Calculations on the (001) surface of TiGeTe (space group P4/nmm) (slab: large) with BEEF-vdW, on RPBE's structures yield a BEEF-vdW chlorine adsorption energy E_ads of 0.20 eV.
Calculations on the (109) tetragonal Zn2Al surface (space group I4/mmm) (slab: large) with BEEF-vdW, on RPBE's structures (remark: relaxed again to a volume 8% larger than its try's) yield a BEEF-vdW chlorine adsorption energy E_ads of -1.34 eV.
With BEEF-vdW, on RPBE's structures, we obtain for the (100) monoclinic AgMg8Cd7Te16 surface (space group Pm) (slab: large) a BEEF-vdW chlorine adsorption energy E_ads of -0.73 eV.
Calculations on the (001) surface of TiSnTe (space group P4/nmm) (slab: large) with BEEF-vdW, on RPBE's structures yield a BEEF-vdW chlorine adsorption energy E_ads of -0.77 eV.